First-principles data

## Al<sub>3</sub>AsBi<sub>3</sub>In (R3m, rhombohedral)
PBEsol+D3(BJ) results
remark: doubtful: it includes the strain energy of another functional's geometry
formation energy: 0.1 eV per atom

## ordered LaGa<sub>0.5</sub>Al<sub>0.5</sub> (R3m, rhombohedral)
r2SCAN+D3(BJ) results
elastic Debye temperature θ<sub>D</sub>: 185.8 K

## ClCsLi<sub>2</sub>Se (I4mm, tetragonal)
SCAN+rVV10 results
atomic volume: 25 Å³/atom

## GaHfScZn (F-43m, cubic)
PET-OMAD-S (machine-learned potential) results
polycrystalline shear modulus in the Voigt-Reuss-Hill approximation: 41.77 GPa
VRH Young's modulus: 109.9 GPa
elastic stiffness c11: 180.7 GPa
elastic stiffness c12: 28.09 GPa
elastic stiffness c13: 88.08 GPa
elastic stiffness c33: 121.4 GPa